Simulation summary

* N_O defect near the interface between amorphous Al<sub>2</sub>O<sub>3</sub> and the amorphous InGa<sub>3</sub>Zn<sub>2</sub>O<sub>8</sub> beneath it, site in the amorphous Al<sub>2</sub>O<sub>3</sub> film, 0.7 Å off interface 1, CN = 3 (Al): hybrid DFT (HSE06) (remark: one site in one model; a metastable level; includes a wider rearrangement of the stack; not converged with the cell's size; this method missed its lab check) ε(+2/+1) − E<sub>VBM</sub>, a-InGa<sub>3</sub>Zn<sub>2</sub>O<sub>8</sub> 1.05 eV, (+2/+1) charge transition level below the CBM of amorphous InGa<sub>3</sub>Zn<sub>2</sub>O<sub>8</sub> 1.81 eV, ε(+2/+1) − E<sub>VBM</sub>, a-Al<sub>2</sub>O<sub>3</sub> 0.78 eV, (+2/+1) charge transition level below the CBM of amorphous Al<sub>2</sub>O<sub>3</sub> 4.66 eV